Computed values

RPBE ΔSCF on r²SCAN+rVV10 geometries predicts that a surface Ir atom (bonded to 9 Ir, and to Cl of the adsorbate; 1.2 Å below the adsorbate-free surface's top heavy atom; one of 2 alike) beside intact adsorbed MoCl5 on (2×2)-O_fcc/Ir(111) at θ_O = 0.25 (surface concentration Γ = 0.98 nm⁻²) (remark: its lab check passed, but had no case like this; may be in another magnetic state; at best metastable, as a reacted form is lower; a bond of the surface opens) has an Ir 4f7/2 binding energy (referenced to the Fermi level, calibrated to one measured line) of 60.44 eV and a XPS chemical shift of Ir 4f7/2 from the substrate component of -0.37 eV.